First-principles data

monoclinic BAl₃P₂Sb₂ in Cm by r2SCAN+SOC → DOS within ~0.2 eV of EF 0.048 states/eV per atom
chalcostibite CuSbS₂, biaxially strained by +1.2% in the (100) plane by DFT (r2SCAN) → longest S–neighbour distance in the first coordination sphere 2.431 Å, (100) out-of-plane strain -0.456 %
rhombohedral MgGeN₂ in R3m by AM05 → formation enthalpy -0.49 eV per atom
alpha-Sn in Fd-3m by PBEsol+SOC → computed Eg 0.00 eV; vs observed: band gap 0.0 eV (α, 0 K)
rhombohedral intermetallic Sr₂IrCu in R3m by DFT (r2SCAN) → formation enthalpy -0.21 eV per atom
cubic thallium sodium iridium fluoride (Tl₂NaIrF₆) in Fm3̄m by PET-MAD-S 1.6 (machine-learned potential) → formation enthalpy -2.11 eV per atom
tetragonal beryllium zinc oxide (BeZnO₂) in I4̄2d, biaxially strained by +1.5% in the (100) plane by PBEsol on HSE06 bands + SOC → directionally averaged electron mobility at 300 K 185.5 cm²/Vs, average electron mobility in the strained plane at 300 K 180.5 cm²/Vs, electron mobility μ⊥ (perpendicular to the strained plane, T = 300 K) 195.7 cm²/Vs
cubic cesium strontium cadmium chloride (Cs₂SrCdCl₆) in Fm3̄m, biaxially strained by +1.6% in the (110) plane by DFT (r2SCAN) → lowest Γ-point phonon frequency excluding acoustic modes (imaginary reported as negative) -27.11 cm^-1, mean high-frequency relative permittivity 2.705, long-wavelength index of refraction (isotropic average) 1.645
V4ZnInN2 in P-6m2 by DFT (PBEsol) → DOS within ~0.2 eV of EF 0.738 states/eV per atom, GH 106.5 GPa, Young's modulus (Voigt–Reuss–Hill average) 266.0 GPa, C11 320.9 GPa, C12 85.99 GPa, C13 120.3 GPa
trigonal niobium tungsten aluminum nitride (NbW₂AlN₄) in P3m1 by DFT (r2SCAN) → DOS within ~0.2 eV of EF 0.381 states/eV per atom
tetragonal intermetallic V₃Mn in P4/mmm by hybrid DFT (HSE06) → elastic Debye temperature θD 517.3 K
orthorhombic Cs₂Ca₂Br₅Cl in Amm2 by DFT (r2SCAN) → cell volume per atom 36.0 Å³/atom
cubic europium iron hydride (Eu₂FeH₆) in Fm3̄m, biaxially strained by +1% in the (001) plane by N12 → net magnetization 1.56 μB per atom
tetragonal intermetallic Ru₂Pt in I4/mmm by hybrid DFT (HSE06) → computed Eg 0.00 eV
monoclinic CsH₂P in Cm by DFT (r2SCAN) → computed Eg 2.03 eV
tetragonal intermetallic PdAl₅ in I4/mcm by DFT (PBEsol) → DOS within ~0.4 eV of EF 0.275 states/eV per atom